DFT results

1. fluorine-on-oxygen substitutional defect in amorphous indium-gallium-zinc oxide (In:Ga:Zn molar ratio of 1:1:4), mean over sites, E_F = E_CBM, vs. ½F2 and ½O2: HSE06 (relaxed in HSE06) (remark: a learned potential made the glass; not checked against measurements; some of its traps are shallow in r2SCAN, and may ionise in a larger cell) energy of formation for charge state -1 0.66 eV
2. Ge in Fd-3m, In on Ge's site at the intrinsic stacking fault on (111), charge -1, relative to its site in the bulk: PBEsol on rescaled r²SCAN geometries (VASP) (remark: not checked against measurements) segregation energy in a hexagonally stacked layer 0.4 Å from the fault centre -0.023 eV, segregation energy in a hexagonally stacked layer 2.9 Å from the fault centre -0.020 eV
3. gaseous MnI3, name: manganese triiodide: B2GP-PLYP-D3(BJ)//ωB97X-D3(BJ) (remark: not checked against measurements; lacks the spin-orbit correction) IE_v 9.20 eV
4. freestanding HfO2 membrane with (101) faces and 8 cation layers, derived from the polar oIII polymorph (Pca2_1), polar axis along c, clean surfaces: r²SCAN+rVV10 (remark: not checked against measurements; includes the effect of the field from its faces' net charge; it may have no barrier to the lower form; only metastable) excess normal force per unit width per face along the 5.01 Å cell edge (positive in tension) -3.12 N/m, half the slab's total excess 2D stress perpendicular to the 5.01 Å lattice vector (tensile positive) 2.71 N/m, absolute in-plane excess shear stress per surface parallel to the 5.01 Å cell edge 0.11 N/m
5. interstitial C at the asymmetric 52.2° grain boundary (3 -4 0)/(2 -11 10) (Σ75) in CsCl-type RuAl, site ranked 2 of 125 from the most stable by a learned potential, 0.75 solute atoms per nm²: r2SCAN minimum C-Ru internuclear distance 1.95 angstrom, Bader-analysis charge state of the carbon solute (negative = electrons gained) -1.37 e, Voronoi cell volume of the C solute 8.2 Å³
6. the reaction cyclo[C(C(C)(CH3))CCHC(CH3)(O)CHCH]* → cyclo[C(C(C)(CH2))CCHC(CH3)(O)CHCH]* + H* on Ru(10-11): optB88-vdW//rev-vdW-DF2 (remark: the same calculation in rev-vdW-DF2 missed its lab check) barrier height from the adsorbed reactant to the transition state 0.72 eV
7. α-cristobalite-type SiO2(101) with 4.9 CH3/nm² attached to surface silicon atoms, surface O atom (bonded to 2 Si; 1.7 Å below the surface's top heavy atom; one of 4 alike): r²SCAN ΔSCF on r²SCAN+rVV10 geometries (remark: its lab check passed, but had no case like this) O 1s core ionization energy (vacuum-level reference, calibrated using one measured peak) 536.93 eV, O 1s BE shift from the substrate signal 0.11 eV, O 1s XPS shift due to initial-state effects, measured from the substrate's own peak -0.03 eV, core-hole screening contribution to the O 1s BE shift relative to the substrate signal 0.14 eV
8. PtAl in P2_13, cubic, free-standing 1.2 nm diameter [100] nanowire, wire stoichiometry Al19Pt19, 38 atoms in the 1D unit cell: PBEsol on rescaled r²SCAN geometries density of states at the Fermi level 0.417 states/(eV atom)